unsupported 2-cation-layer ZrO2 (110) slab cleaved from the tetragonal P42/nmc phase, indexed with a = 3.6 Å, b = 3.6 Å, c = 5.2 Å, 2 × (O → 2 F) per 26 Å² surface cell on each side by r²SCAN+rVV10 (remark: not checked against measurements; the film left that phase as it relaxed, and what it became depends on the search) → excess stress per surface in the direction of the 5.08 Å cell edge (positive values tensile) -0.44 N/m, excess stress per surface transverse to the 5.08 Å cell edge (positive values tensile) -2.24 N/m, unsigned excess shear stress τ per film face along the cell's 5.08 Å side 0.00 N/m